First-principles data

Formula	Symmetry	Case	Functional	Remark	Result
orthorhombic LaScO3	Pnma	electron trapped by its own lattice distortion	r2SCAN	-	stabilisation energy of the self-trapped state 0.14 eV; level position below the CBM 0.68 eV; lattice distortion energy 0.54 eV; hopping activation energy E_a 0.07 eV
tetragonal Ba3IrO7(101)	P4/mbm	BaO-terminated, with O beneath	r2SCAN	-	work function φ 4.7 eV
cubic ordered CdTe0.875Se0.125	F-43m	Cd hopping between interstitial positions, ion charge: 2, path: the easiest	r2SCAN+rVV10 on a learned potential's paths	-	diffusion energy barrier 0.49 eV
insoluble anhydrite (CaSO4)	-	V_Ca	HSE06	further charges may be stable	ε(0/-) − E_v 1.16 eV; E_c − ε(0/-) 6.93 eV; ε(-/2-) − E_v 1.49 eV; E_c − ε(-/2-) 6.60 eV
Sc2Te0.75S2.25	Fddd	randomly substituted solid solution	r2SCAN+rVV10	-	ΔE_f -2.0 eV per atom
orthorhombic MnB(111)	Cmcm	B-terminated, with Mn beneath	r2SCAN	-	surface formation energy 2.4 J m⁻²
hexagonal ordered W0.75Mo0.25Se2(0001)	P-6m2	Se-terminated, with W, Se, Se, W, Se, Se and Mo beneath and, on the other side, Se-terminated, with W, Se, Se and Mo beneath	r2SCAN+rVV10	-	surface energy averaged over both terminations 0.20 J m⁻²; energy per unit area to cleave the crystal 24.7 meV/Å^2; mean tensile surface stress averaged over in-plane directions 0.0 N/m
hafnon (HfSiO4)	-	Si_Hf–La_Hf center	r2SCAN	the host may rearrange around La_Hf–Si_Hf(+1)	ε(+/0) − E_v 0.11 eV